DFT results

Task: estimate the r2SCAN-D4//ωB97X-D3(BJ) result for the product complex of the gas-phase abstraction Ru(Me-amd)2(CO)2 + OH → Ru(CH3NC(CH2)NCH3)(Me-amd)(CO)2 + H2O (doublet; Me-amd: N,N'-dimethylacetamidinate) (remark: not checked against measurements).
Answer: H − H(separated reactants) at 298 K -132.1 kJ mol⁻¹

Q: What does PBE0-D3(BJ)//ωB97X-D3(BJ) give for a ligand-transfer intermediate in the gas-phase reaction W(CH3)Cl4 + Al(CH3)3 → W(CH3)2Cl3 + Al(CH3)2Cl (doublet, before the old bond breaks but after the new one forms) (remark: not checked against measurements; strong spin-orbit coupling is left out)?
A: The H − H(separated reactants) at 298 K is -83.7 kJ mol⁻¹.

Task: estimate the r2SCAN-D4//ωB97X-D3(BJ) result for the product complex of the gas-phase protolysis Ru(Me-amd)2(CO)2 + (CH3)2NNH2 → Ru(CH3N(CH3)NH)(Me-amd)(CO)2 + HMe-amd (singlet; HMe-amd: N,N'-dimethylacetamidine, Me-amd: N,N'-dimethylacetamidinate) (remark: not checked against measurements).
Answer: H − H(separated reactants) at 298 K -35.8 kJ mol⁻¹

Q: What does PBE0-D3(BJ)//ωB97X-D3(BJ) give for the reactant complex of the gas-phase insertion Co(tmeda)Cl2 + SiF2 → Co(SiClF2)(tmeda)Cl (quartet; tmeda: tetramethylethylenediamine) (remark: not checked against measurements)?
A: The H − H(separated reactants) at 298 K is -63.9 kJ mol⁻¹.

Task: estimate the ωB97M-V//ωB97X-D3(BJ) result for the initial complex formed between GeH2(OH)2 and H2O in the gas phase before protolytic cleavage to GeH(OH)3 and H2 (spin multiplicity 1) (remark: not checked against measurements).
Answer: H − H(separated reactants) at 298 K -28.8 kJ mol⁻¹

Task: estimate the ωB97M-V//ωB97X-D3(BJ) result for the gas-phase CuI···AlH(CH3)2 adduct formed prior to ligand exchange to CuH and Al(CH3)2I (spin multiplicity 1) (remark: not checked against measurements).
Answer: H − H(separated reactants) at 298 K -126.7 kJ mol⁻¹

Q: What does PW6B95-D3(BJ)//ωB97X-D3(BJ) give for the product complex of the gas-phase protolysis Ir(EtCp)(CO)2 + CH3OH → Ir(CH3O)(CO)2 + EtCpH (singlet; EtCpH: 1-ethylcyclopentadiene) (remark: not checked against measurements)?
A: The H − H(separated reactants) at 298 K is 58.8 kJ mol⁻¹.

Task: estimate the r2SCAN-D4//ωB97X-D3(BJ) result for the gas-phase IrHF5···AlH3 adduct formed prior to ligand exchange to IrH2F4 and AlH2F (2S + 1 = 4) (remark: not checked against measurements; strong spin-orbit coupling is left out).
Answer: H − H(separated reactants) at 298 K -256.3 kJ mol⁻¹

Task: estimate the PW6B95-D3(BJ)//ωB97X-D3(BJ) result for the reactant complex of the gas-phase abstraction Rh(EtCp)(CO)2 + Cl → Rh(cyclo[C(CHCH3)CHCHCHCH])(CO)2 + HCl (doublet) (remark: not checked against measurements).
Answer: H − H(separated reactants) at 298 K -152.8 kJ mol⁻¹

Task: estimate the PW6B95-D3(BJ)//ωB97X-D3(BJ) result for the reactant complex for gas-phase abstraction from RhH(CO)4 by atomic fluorine to give Rh(CO)4 and HF (calculated as a doublet) (remark: not checked against measurements).
Answer: H − H(separated reactants) at 298 K -167.3 kJ mol⁻¹

Q: What does ωB97M-V//ωB97X-D3(BJ) give for the reactant complex of the gas-phase reaction Si(CH3)2(N(CH3)2)2 + Si(OH)3(Si(OH)3) → Si(CH3)2(N(CH3)2)(Si(OH)3) + Si(OH)3(N(CH3)2) (singlet; second reactant: a molecular model of an oxygen vacancy, which is an Si-Si bond; surface modeled: silica) (remark: not checked against measurements)?
A: The H − H(separated reactants) at 298 K is -49.1 kJ mol⁻¹.

Task: estimate the PBE0-D3(BJ)//ωB97X-D3(BJ) result for the post-reaction complex of the ligand exchange IrCl(CO)3 + AlI3 → IrI(CO)3 + AlClI2 in the gas phase (spin multiplicity 1) (remark: not checked against measurements).
Answer: H − H(separated reactants) at 298 K -129.9 kJ mol⁻¹